DFT results

Task: estimate the r2SCAN+rVV10 result for the 8-cation-layer unsupported (100) slab of anatase TiO2 (space group I41/amd) (2×1 cell, with 2 × (O replaced by 2 F) on each face per 72 Å² cell) (remark: not checked against measurements; the k-mesh can miss a band edge).
Answer: average bulk-based EA of the two surfaces 6.13 eV

Task: estimate the r2SCAN+rVV10 result for a (110)-cut slab of B1-MgO (Fm-3m) with 10 cationic layers and vacuum on both sides (2×2 slab, +2 O (as peroxide) per surface per 50 Å² cell) (remark: not checked against measurements; the k-mesh can miss a band edge).
Answer: average bulk-based EA of the two surfaces 0.27 eV

Task: estimate the r2SCAN+rVV10 result for a free-standing (001) film of 4 cation layers cut from monoclinic (P21/c) HfO2 (with 2 H2O taken up on each face per 26 Å² cell) (remark: not checked against measurements; sensitive to the arrangement of H; the k-mesh can miss a band edge).
Answer: average bulk-based EA of the two surfaces 1.73 eV

Q: What does HSE06 on r2SCAN+rVV10 geometries give for a substrate-free ZrO2 film with a thickness of 8 cation layers, cut parallel to the (011) plane of the polar Pca21 crystal (polar axis [001], adsorbed species: OH⁻ (positive face) and H⁺ (negative face), 2 each per 38 Å²) (remark: not checked against measurements; sensitive to the arrangement of H; the k-mesh can miss a band edge)?
A: The electron affinity (EA) based on the bulk conduction band edge, on the face with positive polarisation charge is 0.99 eV and the electron affinity χ of the negatively poled surface, referenced to the bulk conduction band minimum is 0.37 eV.

Q: What does one-shot HSE06 on r2SCAN+rVV10 orbitals and geometries give for a substrate-free cubic CeO2 film (Fm-3m fluorite phase, (100) orientation, 6 cation layers) (clean surface) (remark: not checked against measurements; one-shot gaps come out too wide in this compound; the k-mesh can miss a band edge)?
A: The mean electron affinity of the two faces is 3.62 eV and the calculated VBM–CBM gap (counting any surface states) is 4.16 eV.

Task: estimate the r2SCAN+rVV10 result for a freestanding (-101)-oriented monoclinic Hf0.5Zr0.5O2 (P21/c) thin film with a thickness of 8 cation layers (Hf/Zr alternating plane by plane, after adsorption of 4 H2O per side per 35 Å² cell) (remark: not checked against measurements; some molecules are loosely bound and turn easily; sensitive to the arrangement of H; the k-mesh can miss a band edge).
Answer: average bulk-based EA of the two surfaces 2.68 eV

Task: estimate the r2SCAN+rVV10 result for a free-standing (0001) film of 6 cation layers cut from wurtzite (P63mc) AlN (2×2 cell, with 3 × (OH⁻ added on the positive face and H⁺ added on the negative face) per 33 Å² cell) (remark: not checked against measurements; sensitive to the arrangement of H; the k-mesh can miss a band edge).
Answer: electron affinity (EA) based on the bulk conduction band edge, on the face with positive polarisation charge 0.95 eV and electron affinity χ of the negatively poled surface, referenced to the bulk conduction band minimum -0.66 eV

Q: What does r2SCAN+rVV10 give for a freestanding 6-cation-layer (001) slab cleaved from bulk C2/m β-Ga2O3 (indexed with a = 12.2 Å, b = 3.0 Å, c = 5.8 Å, (2×1) slab, each surface with 2 adsorbed NH3 per 37 Å²) (remark: not checked against measurements; sensitive to the arrangement of H; the k-mesh can miss a band edge)?
A: The electron affinity (EA) from the bulk conduction band minimum, higher-vacuum-level face is 3.59 eV and the depth of the bulk conduction band minimum below vacuum on the lower-vacuum-level side is 3.15 eV.

Q: What does one-shot HSE06 on r2SCAN+rVV10 orbitals and geometries give for a substrate-free film of 6 cation layers cut parallel to (10-10) from a wurtzite-type GaN crystal (P63mc) (cell: 2×1, cell area: 33 Å², H2O uptake: 5 per face per cell) (remark: not checked against measurements; some molecules are loosely bound and turn easily; sensitive to the arrangement of H; the k-mesh can miss a band edge)?
A: The average bulk-based EA of the two surfaces is 4.36 eV.

Q: What does one-shot HSE06 on r2SCAN+rVV10 orbitals and geometries give for an unsupported 4-cation-layer slab model of the rutile (P42/mnm) SnO2 (101) surface (clean surface) (remark: not checked against measurements; a one-shot gap may be too wide; the k-mesh can miss a band edge)?
A: The average bulk-based EA of the two surfaces is 5.89 eV.

Task: estimate the r2SCAN+rVV10 result for a free-standing (11-20) film of 10 cation layers cut from wurtzite (P63mc) ZnO (in-plane lattice relaxed, with areas as cut, bare) (remark: not checked against measurements; the k-mesh can miss a band edge).
Answer: average bulk-based EA of the two surfaces 5.07 eV

Task: estimate the one-shot HSE06 on r2SCAN+rVV10 orbitals and geometries result for free-standing α-Al2O3 in the corundum structure (R-3c, (10-10) slab, thickness = 8 cation layers) (indices in the a, b, c = 4.8, 4.8, 13.0 Å setting, adsorbate-free) (remark: not checked against measurements; the k-mesh can miss a band edge).
Answer: average bulk-based EA of the two surfaces 0.61 eV

Task: estimate the one-shot HSE06 on r2SCAN+rVV10 orbitals and geometries result for a free-standing (01-11) film of 6 cation layers cut from hexagonal (P-3m1) La2O3 (indexed on a 3.9 × 3.9 × 6.1 Å cell, 2×1 cell, with 5 HF taken up on each face per 55 Å² cell) (remark: not checked against measurements; sensitive to the arrangement of H; the k-mesh can miss a band edge).
Answer: average bulk-based EA of the two surfaces 1.23 eV